CH7N7O4 in #7, (001) biaxial strain, ε = +1.5%
functional: rVV10
remark: doubtful
mean electron effective mass: 6.90 electron masses

Al4GeO4 in #36
functional: SevenNet-l3i5 (machine-learned potential)
volume: 16.1 Å³ per atom